Q: What does rev-vdW-DF2 give for the band of the O-H stretch of weakly hydrogen-bonded OH bonded to Si (the higher in wavenumber of 2 such; 2 modes per cell) at the reacting site before the step O-H* + GaMe3 → O-GaMe2* + CH4 on α-cristobalite SiO₂(101) surface with 4.9 single silanol groups per nm² (1.6 nm² cell) (remark: not checked against measurements)?
A: The infrared intensity (per cell, field normal to the surface) is 6.0 km/mol.